DFT results

compound & system & method & remark & thermochemical threshold energy at 0 K [eV] \\
\hline
gas-phase dissociative ionization e⁻ + SnCl(OMe) → SnCl + OCH3⁺ (rearranged) + 2 e⁻ & - & r²SCAN-D4//ωB97X-D3(BJ) & not checked against measurements & 10.74 \\
the gas-phase dissociative ionization e⁻ + CH2SiH3 → SiH3CH + H⁺ + 2 e⁻ & parent molecule: silylmethyl radical & PBE0-D3(BJ)//ωB97X-D3(BJ) & not checked against measurements & 17.96 \\
the gas-phase dissociative ionization e⁻ + WOBr → WBr⁺ + O + 2 e⁻ & - & r²SCAN-D4//ωB97X-D3(BJ) & not checked against measurements & 15.49 \\
electron-induced dipolar dissociation of gaseous SiH$_{2}$(CF$_{3}$) into H⁻ and SiH(CF$_{3}$)⁺ & - & r²SCAN-D4//ωB97X-D3(BJ) & not checked against measurements & 11.67 \\
gas-phase dissociative ionization e⁻ + TiCl3(SMe) → TiCl2(SMe) + Cl⁺ + 2 e⁻ & - & B2GP-PLYP-D3(BJ)//ωB97X-D3(BJ) & not checked against measurements & 17.15 \\
gas-phase dissociative ionization e⁻ + In(vinyl)3 → In(vinyl)2 + C2H3⁺ + 2 e⁻ & - & r²SCAN-D4//ωB97X-D3(BJ) & not checked against measurements & 11.53 \\
the gas-phase dissociative electron attachment e⁻ + BF(OH) → BF + OH⁻ & - & CCSD(T)//ωB97X-D3(BJ) & not checked against measurements & 2.13 \\
gas-phase ion-pair formation e⁻ + GeCl2(OEt) → GeCl2⁻ + OEt⁺ (rearranged) + e⁻ & - & r²SCAN-D4//ωB97X-D3(BJ) & not checked against measurements & 6.61 \\
gas-phase ion-pair formation e⁻ + AlCl2(NMe3) → AlCl2⁻ + NMe3⁺ + e⁻ & - & r²SCAN-D4//ωB97X-D3(BJ) & not checked against measurements & 6.79 \\
the gas-phase ion-pair formation e⁻ + HfCl3(StBu) → HfCl2(StBu)⁺ (rearranged) + Cl⁻ + e⁻ & - & r²SCAN-D4//ωB97X-D3(BJ) & not checked against measurements & 8.09 \\
gas-phase dissociative ionization e⁻ + InMe3(CO) → InMe3 + CO⁺ + 2 e⁻ & - & r²SCAN-D4//ωB97X-D3(BJ) & not checked against measurements & 14.03 \\
gas-phase dissociative ionization e⁻ + BCl(OMe) → B(OMe) + Cl⁺ + 2 e⁻ & - & CCSD(T)//ωB97X-D3(BJ) & not checked against measurements & 15.92 \\